Computed values

CH3C(C)CHC(CH3)CO adsorbed on Ru(0001) by rev-vdW-DF2 -> shortest bond from adsorbate C to surface Ru 1.97 Å, shortest bond from adsorbate O to surface Ru 2.08 Å, longest C-C bond length within the adsorbate 1.51 Å, C-O bond length within the adsorbate 1.30 Å